Calculated properties

Crystal  Space group  Case  Method  Remark  Result
Ga2O3 (amorphous)  -  Ga atom (bonded to 4 O; 4.00 Å from the defect) at an O vacancy holding two H (charge 0; as two H on metals; the missing O was bonded to 3 Ga; nearest metals Ga at 1.8 Å, Ga at 1.9 Å, Ga at 2.0 Å, Ga at 2.8 Å and Ga at 3.2 Å)  HSE06 on r²SCAN geometries  such values missed their lab check; a learned potential made the glass  ⁷¹Ga NMR quadrupolar coupling parameter C_Q 14.3 MHz
Pt(111)-(2×2) with 0.25 ML of O in fcc sites  -  surface Pt atom (bonded to 9 Pt, and to O of the adsorbate; 1.1 Å below the adsorbate-free surface's top heavy atom) beside reacted acetic acid (split into C2H3O (on O and Pt) and OH (on Pt)), adsorption density 0.94 nm⁻²  r²SCAN ΔSCF on r²SCAN+rVV10 geometries  other products may be lower  Pt 4f7/2 core-level binding energy (CLBE, Fermi-level reference, aligned to one measured peak) 71.59 eV; ΔBE(Pt 4f7/2) vs. the substrate peak 0.53 eV; initial-state contribution to the Pt 4f7/2 core-level shift relative to the substrate peak 0.40 eV; relaxation contribution to the Pt 4f7/2 chemical shift with respect to the substrate peak 0.13 eV
rutile SnO2  -  Co(Sn), charge 0, spin 1/2, about D2h symmetry, nucleus: Sn with 6 O at 2.05 to 2.08 Å, 3.15 Å from the atom with the most spin, mean of 2 alike  r²SCAN on HSE06 geometries  the isotropic part lacks core polarization  a_iso(¹¹⁹Sn) 56.2 MHz; anisotropic part (A∥ − a)/2 of the ¹¹⁹Sn hyperfine interaction -0.74 MHz
Si–Cl bond scission by OH⁻(aq) in the Si(SiH3)3–Cl cluster representing a halogen-etched Si surface  -  3 more waters included explicitly, 1 mol dm⁻³ etchant, proceeds directly with no adduct  DLPNO-CCSD(T)/CBS//B3LYP-D4 plus ωB97M-V/SMD solvation  this method missed its lab check; the change with temperature is unreliable  per-bond log10 TST rate (rate in s⁻¹) for 1 M etchant at T = 80 °C 4.8
cubic ordered Mg0.75Cd0.25Te  P-43m, No. 215  As(Cd), ordered phase of the alloy  r²SCAN+rVV10  this charge state isn't settled  Bader charge on As for defect charge state q = +2 0.23 e
hexafluoroacetylacetone (enol) adsorbed on hydroxylated bixbyite In2O3(111), with 3.4 bridging OH per nm²  -  undissociated, 0.56 molecules/nm²  rev-vdW-DF2//r²SCAN+rVV10  not checked against measurements; at best metastable, as a reacted form is lower in r2SCAN+rVV10  adsorption energy (negative if bound) -0.94 eV
HfZrO4  Pc  Ta on Hf's site, polar orthorhombic phase, Hf and Zr in alternate (001) planes, charge 0, spin 1/2, about C1 symmetry, nucleus: O with 1 Ta at 2.12 Å, 2 Zr at 2.15 to 2.25 Å and 1 Hf at 2.25 Å, 2.12 Å from the atom with the most spin  r²SCAN on HSE06 geometries  -  ¹⁷O NQCC 0.91 MHz; site spin magnetisation (Voronoi-cell integration) 0.038 electrons
missing oxygen atom with 2 added hydrogen atoms near the interface of o-Hf0.5Zr0.5O2(100) on a-SiO2  -  3.0 Å deep in the o-phase Hf0.5Zr0.5O2, relative to interface 1  HISS  one site in one model; the passivant doesn't stay bonded at the defect; a nearby site is lower; a lower state of another sort isn't counted; its depth differs with its charge; the same calculation in HSE06 missed its lab check  (+4/+2) charge transition level above the VBM of orthorhombic Hf0.5Zr0.5O2 3.43 eV
polar orthorhombic Hf0.5Zr0.5O2 (space group 29) with cation-site Ba at 6.25% and compensating O vacancies on 3.12% of the O sublattice  -  (111) thin film under +2% biaxial strain, one quasirandom Hf15Zr15Ba2O62 supercell  r²SCAN+rVV10  the polar phase is strongly distorted  avg. polar displacement of anions vs. ideal fluorite lattice sites 0.208 Å
amorphous indium zinc oxide with an atomic In:Zn ratio of 1:2  -  Zn atom (bonded to 4 O; 2.85 Å from the defect) at an O vacancy (charge +2; the missing O was bonded to 3 Zn; nearest metals Zn at 2.1 Å, Zn at 2.2 Å, Zn at 2.8 Å, Zn at 2.8 Å and Zn at 3.2 Å)  LAK on r²SCAN geometries  such values missed their lab check; a learned potential made the glass; the sign means little, as η is near 1  nuclear quadrupole coupling constant C_Q of ⁶⁷Zn -20.4 MHz
4H-SiC  -  Al(Si)–Al(Si) center, 4H, charge state 0, total spin 1, on two cubic (k) Si sites, close to Cs symmetry  HSE06  such values missed their lab check; the ground state is unsure; probably depends on the cell's size; not corrected for spin contamination; values under 150 MHz may be the supercell's  DSS 1472 MHz; magnitude of the spin-spin contribution to the fine-structure parameter E 127 MHz
H/Ru(10-10) with 8.7 H atoms nm⁻² adsorbed on the originally clean surface  -  0.92 nm² slab cell  r²SCAN+rVV10  from a provisional projection; its electronic state is in doubt; r2SCAN+rVV10's magnetism here may be an artefact  ⟨ICOHP⟩ of H–Ru bonds, added H bound to 2 Ru -2.12 eV; mean hydrogen–ruthenium bond order (ICOBI) for added hydrogen bound to 2 Ru 0.33